interstitial H atom near the interface of Al0.5Ga0.5N strained in-plane to GaN(0001), 0.1 Å into the Al0.5Ga0.5N from interface 2, the N face, (000-1), of GaN against Al0.5Ga0.5N, bonded to 1 Ga + 1 N at charge +1, bonded to 2 Al + 1 Ga at charge -1 | DFT-HSE06 (remark: one site in one model; this method missed its lab check) | ε(+1/-1) − E_VBM, GaN: 2.70 eV | EC − Et (+1/-1, GaN): 0.52 eV | ε(+1/-1) − E_VBM, Al0.5Ga0.5N: 3.04 eV | EC − Et (+1/-1, Al0.5Ga0.5N): 1.11 eV
vacuum-separated ZrO2 (111) slab containing 6 cation layers and constructed from the monoclinic structure (space group P21/c), bare, doped with 2 Gd for Zr and 1 O vacancy per 49 Å² cell, dopants in the outermost cation layer | one-shot HSE06 on r2SCAN+rVV10 orbitals and geometries (remark: the same calculation in r2SCAN+rVV10 missed its lab check) | energy change on dopant segregation from the film center (negative if energetically preferred): -0.922 eV per Gd